the reaction NiCp(NO)* → Ni(Cp)* + NO* on Si-terminated NiSi2(111) precovered with 2.6 N(CH3)2 per nm² (slab cell with a surface area of 1.15 nm²) was studied in optB88-vdW//rev-vdW-DF2 (remark: the same calculation in rev-vdW-DF2 missed its lab check on clean surfaces' barriers; it binds differently on the clean surface), where its E_TS(covered) − E_TS(clean), both relative to the gas phase equals 0.09 eV. SiH2I2(ads) → SiH2I(ads) + I(ads) on Mo3Si(110) (Si termination, Si precoverage 8.9 nm⁻²) (slab cell with a surface area of 1.35 nm²) was studied in optB88-vdW//rev-vdW-DF2 (remark: the same calculation in rev-vdW-DF2 missed its lab check on clean surfaces' barriers; DFT didn't follow the whole path; it binds differently on the clean surface), where its E_TS(covered) − E_TS(clean), both relative to the gas phase equals 1.18 eV.